Simulation summary

| Formula | Space group | System | Functional | Remark | Result |
|---|---|---|---|---|---|
| iridium(111) carrying a quarter monolayer of oxygen in fcc hollows, (2×2) | - | band of the bend of CH bonded to two C and Ir (mixed with the C-C stretch of CH bonded to two C and Ir; the 3rd highest in wavenumber of 6 such; 2 modes per cell) at the reacting site after the step RuCp2 → Ru(C5H5)* + C5H5*, 1.0 nm² cell | r2SCAN+rVV10 | such values missed their lab check in r2SCAN+rVV10; the product may have lower forms | intensity-weighted band centre (harmonic) 1264 cm^-1; vibrational wavenumber in the harmonic approximation with hydrogen exchanged for deuterium 1069 cm^-1 |
| amorphous In-Ga-Zn oxide (In:Ga:Zn = 4:1:1) | - | O atom (bonded to 2 In and 1 Ga; 3.53 Å from the defect) at an O vacancy holding one H (charge -1; as H on metal; the missing O was bonded to 3 In; nearest metals In at 1.4 Å, In at 2.2 Å, In at 2.6 Å, In at 3.6 Å and Ga at 3.8 Å) | DFT (r2SCAN) | such values missed their lab check; a learned potential made the glass; metals trap two of the electrons, and in HSE06 such forms are almost never as stable as charge +1; includes a lasting rearrangement of the glass | C_Q(¹⁷O) 4.32 MHz; asymmetry ηQ of the quadrupole coupling tensor 0.30 |
| the product complex of the gas-phase silylation V(N(CH3)2)4 + SiH4 → V(N(CH3)2)3(SiH3) + HN(CH3)2 | - | doublet | ωB97X-D3(BJ) | - | length of the V–N bond that is cleaved in the reaction 2.37 Å; Mayer bond order of the V–N bond broken in the reaction 0.28; length of the H–Si bond that is cleaved in the reaction 3.11 Å; Mayer bond order of the H–Si bond broken in the reaction 0.00; distance between the V and Si atoms that become bonded in the reaction 2.48 Å; Mayer bond order (MBO) of the V–Si bond created during the reaction 0.87 |
| reaction Ni(acac)2(g) + 12 N2O(g) → Ni(s) + 6 CO2(g) + 4 CO(g) + 7 H2(g) + 12 N2(g) | - | acac: acetylacetonate | ωB97M-V with measured sublimation enthalpies | this method missed its lab check | ΔH_rxn(298 K) -31.82 eV |
| SiO2/Si(110) | - | O atom (bonded to 1 P at 1.61 Å and 1 Si at 1.63 Å with an angle of 153°; bonded to the added P; 1.8 Å into the amorphous SiO2 from the interface) at a Si dangling bond (backed by two O and one Si) with P in place of the Si (charge 0; 1.5 Å into the amorphous SiO2 from the interface) in a stack | r2SCAN ΔSCF on HSE06 geometries | atoms' shifts narrowly missed their lab check; one small model of the interface | ΔEB(O 1s) referenced to the average line position inside the a-SiO2 layer without the defect -0.57 eV |
| pristine (110) facet of rutile-phase SnO2 | - | etch step *SnCl2 + HCl(g) → *SnCl2-Cl + H (on 1 O) (HCl splitting its H-Cl bond; once the site has reacted with 2 HCl), 1.29 nm² cell | r2SCAN+rVV10 | sensitive to the slab's thickness | position of the slab's highest filled level prior to reaction, with the vacuum level set to zero -7.48 eV; vacuum-aligned LUMO level of the starting slab -6.32 eV |
| one Pb atom on free-standing monolayer 1H-MoS2 with O in place of one S of the upper face | - | - | RPBE on r2SCAN+rVV10 geometries | not checked against measurements; assumes that the spin changes freely | Ea for penetration of the sheet from above, from the landing site 7.44 eV; permeation barrier through the sheet from the lower side, relative to the adsorption site where the atom lands 7.46 eV |
| bare amorphous InGaZnO4 | - | band of the antisymmetric C-H stretch of CH3 bonded to Al (4 modes per cell) at the reacting site before the step AlMe2* → AlMe* + Me* (earlier: AlMe3 monomer dissociates at its bond to Me), 1.2 nm² cell | DFT (PBEsol) | not checked against measurements; one small patch, and a learned potential made the glass | integrated IR absorption intensity per cell, polarised along the surface normal 4.4 km/mol |
| second transition state in the aqueous cleavage of the Ge-Ge bond of Ge(OH)F2-GeH3 (a cluster model of germanium) by water | - | 3 further explicit waters, in pure water, associative path; at this point: Ge-Ge breaks | ωB97M-V/SMD//B3LYP-D4 | - | Wiberg bond index of the Ge–Ge bond to the leaving group 0.05; intrinsic atomic orbital (IAO) charge on the Ge center 1.90 e; IAO charge on the leaving Ge -0.34 e |
| Nb4N3 (niobium nitride) | I4/mmm, #139 | Mo interstitial defect | DFT (r2SCAN) | - | QTAIM atomic charge q(Mo) -0.05 e; Mo magnetic moment 0 Bohr magnetons; Ω_rel 18.5 Å3; shortest molybdenum-nitrogen distance 2.28 Å; shortest molybdenum-niobium distance 2.34 Å |
| amorphous In-Zn-O with In:Zn = 1:1 | - | Zn atom (bonded to 4 O; 3.51 Å from the defect) at interstitial H (charge -1; as a hydroxyl; nearest metals Zn at 2.4 Å, Zn at 2.5 Å, Zn at 2.8 Å, Zn at 2.8 Å and Zn at 2.8 Å) | DFT (r2SCAN) | not checked against measurements; a learned potential made the glass; it may ionize in a larger cell; metals trap two of the electrons, and in HSE06 such forms are almost never as stable as charge +1; without the cell's charged background, about 0.2 eV higher per unit of positive charge; with the core hole its sign may differ | initial-state ΔBE(Zn 1s) vs. the Zn mean in the defect-free film 0.41 eV; change in the atom's initial-state Zn 1s binding energy on introducing the defect 0.06 eV |
| anatase TiO2 | I41/amd | Al on Ti's site, net spin 1 μB at charge 0 and 0 μB at charge -1 | DD-r2SCAN | the same atoms are lower as another defect; such barriers missed their lab check, and real ones can be far lower | classical electron capture barrier at charge 0 from the configuration coordinate diagram 0.34 eV |
| ζ-Nb2O5 | - | Cd atom occupying a Nb lattice site | DD-RSH-CAM | - | ZPL (e⁻ capture at q = -2) 2.62 eV; E_rel (e⁻ capture at q = -2) 2.08 eV; mean phonon energy of the q → q − 1 electron-capture transition with q = -2 55 meV; Huang–Rhys factor (lower bound) for electron capture in the -2 charge state 37.7; configuration-coordinate crossing-point barrier for electron capture by the -2 charge state 0.04 eV |
| Mo3Si (molybdenum silicide) | Pm-3n, #223 | W diffusion by exchange with a vacancy, on Mo's site, paired with a vacancy of Mo | DFT (r2SCAN) | - | QB(W, TS) from Bader charge analysis 0.08 e; local magnetic moment on W in the transition state 0 Bohr magnetons; relaxation volume at the saddle point -1.8 Å3; closest W-Mo contact in the saddle-point configuration 2.46 Å; closest W-Si contact in the saddle-point configuration 2.62 Å |
| bilayer In2S3 in the α-In2Se3 structure, fourfold sides facing inward, on the sliding path from AcBbA BcCaB to AcBbA CaAbC stacking | - | under a vertical pressure of 2 GPa, sites lettered from the bottom, anions in capitals | HSE06-D3(BJ) on r2SCAN+rVV10 geometries | not checked against measurements; a layer's own planes slip at some shifts, so it may keep its form only by symmetry | change in electrostatic potential difference across the slab (vacuum above minus vacuum below) -64.8 mV; magnitude of ΔP_2D/2 on switching (out-of-plane dipole per unit area) 0.287 pC/m |
| hydroxylated w-ZnO(10-10) (3.0 terminal OH, 3.0 bridging OH and 3.0 H2O per nm²) | - | reaction O-H* + SiH(NMe2)3 → O-SiH(NMe2)2* + HNMe2 (first ligand exchange), 1.34 nm² cell | HSE06-D3(BJ)//r2SCAN+rVV10 | not checked against measurements; the by-product is still bonded | reaction energy from separated reactants to adsorbed products, before desorption -0.41 eV; energy cost of desorbing the gaseous product from the surface 0.05 eV |
| HfO2 | Pca21 | N on O's site next to Sc on Hf's site, charge +1, spin 1/2, on the O site with 3 Hf at a mean 2.10 Å, about C1 symmetry, nucleus: Hf with 6 O at 2.04 to 2.21 Å and 1 N at 2.19 Å, 2.19 Å from the atom with the most spin | DD-PBE0 on HSE06 geometries | the electron may be partly the host's own | ∫(ρ↑ − ρ↓) dV over the atom's Voronoi cell -0.008 electrons |
| interstitial hydrogen in amorphous indium silicon oxide (In:Si = 14:1) | - | 152-atom sample no. 6 | HSE06 + transition-state theory with r2SCAN prefactors | a learned potential made the glass; the activation energy is too high, to judge by measurements on In-Ga-Zn oxides | Ea from an Arrhenius fit of the defect diffusivity over 100–400 °C, charge state +1 1.30 eV; log10 of the diffusion prefactor in cm²/s (charge +1, 100 to 400 °C) -1.2 |
| the reaction Rh(C2H4)2(acac)* → Rh(C2H4)(acac)* + C2H4* on Rh(211) precovered with 11.2 H per nm² | - | 1.78 nm² cell, acac: acetylacetonate | RPBE//rev-vdW-DF2 | DFT didn't follow the whole path; it binds differently on the clean surface | ΔETS relative to the clean surface (gas-phase reference for both) 0.60 eV |
| substitutional Mg at the Co site 1.9 Å below the Co/Si-terminated CoSi2(110) surface | - | Mg relaxes off the site | BEEF-vdW on rescaled rev-vdW-DF2 geometries | the same calculation in rev-vdW-DF2 missed its lab check on pure metals; a host atom moved far off its site; metastable, as the impurity lies over 1 eV lower away from the site | ΔE for host + Mg(s) → host with Mg replacing one Co + Co(s, ferromagnetic) 2.06 eV; E_seg (vs. equivalent site 3.8 Å deep, negative when this site is preferred) -1.06 eV |
| (100)-oriented Si0.5Ge0.5 in the 2×1 dimer reconstruction with one chemisorbed Cl at every dimer atom | - | C atom (bonded to 2 C and N) of intact adsorbed aniline, coverage 0.82 per nm² | HSE06 ΔSCF on r2SCAN+rVV10 geometries | not checked against measurements; one random arrangement of the alloy | C 1s BE shift from C bonded to N and 2 C in aniline vapor 0.13 eV |
| a-In–Ga–Zn–O with cation ratio In:Ga:Zn = 3:1:1 | - | Zn atom (bonded to 4 O; 3.17 Å from the defect) at an O vacancy (charge 0; the missing O was bonded to 2 In and 2 Zn; nearest metals In at 1.6 Å, In at 1.8 Å, Zn at 2.3 Å, Zn at 2.5 Å and Zn at 3.2 Å) | DFT (r2SCAN) | such values missed their lab check; a learned potential made the glass; includes a lasting rearrangement of the glass | ⁶⁷Zn quadrupolar coupling constant C_Q 18.3 MHz; asymmetry ηQ of the quadrupole coupling tensor 0.23 |
| gaseous LaH(NMe2)2 | - | name: bis(dimethylamido)hydridolanthanum | ωB97X-D3(BJ) | - | ZPE 4.521 eV |
| germanium (100)-(2×1) with a single hydrogen on each dimer atom | - | etch step (*Ge)2GeBr2 + Br(g) → (*Ge)GeBr3 + *Ge• (Br• breaking the Ge-Ge back bond; once the site has reacted with 1 HBr), 1.28 nm² cell | rev-vdW-DF2//r2SCAN+rVV10 | not checked against measurements; the path was followed in a higher electronic state; without the halogen atom's spin-orbit coupling | ΔE from the separated reactants to the product -1.42 eV |